Simulation summary

Compound & Space group & Functional & Result \\
\hline
SnRbBrF$_2$ & P2$_1$/m & r2SCAN+rVV10 & electron mass (along a) 0.62 m_e; electron mass (along b) 1.5 m_e; electron mass (normal to the ab plane) 41 m_e \\
AgHgC$_2$O$_6$ & C2/c & r2SCAN & electron mass (at 8° from the normal to the ab plane) 2.7 m_e; electron mass (at 8° from a) 7.6 m_e; electron mass (along b) 26 m_e \\
Mg$_2$CrO$_5$B & Pbam & r2SCAN+U & electron mass (along c) 1.7 m_e; electron mass (along b) 4.3 m_e \\
Li$_2$SbBS$_4$ & Pmn2$_1$ & r2SCAN & electron mass (along b) 0.31 m_e; electron mass (along c) 0.59 m_e; electron mass (along a) 0.67 m_e \\
BeKCl$_3$ & C2/m & r2SCAN+rVV10 & electron mass (at 6° from a) 0.43 m_e; electron mass (at 6° from the normal to the ab plane) 0.44 m_e; electron mass (along b) 0.45 m_e \\
CrFe$_2$K$_2$Se$_4$ & C2/m & r2SCAN & electron mass (along b) 1.6 m_e; electron mass (along a) 19 m_e \\
InCsGeCl$_6$ & P312 & r2SCAN+rVV10 & electron mass (in the ab plane) 1.3 m_e; electron mass (along c) 1.1 m_e \\
FrAsSe$_3$ & P2$_1$ & r2SCAN+rVV10 & electron mass (at 20° from the normal to the bc plane) 0.56 m_e; electron mass (along b) 0.76 m_e; electron mass (at 20° from c) 1.5 m_e \\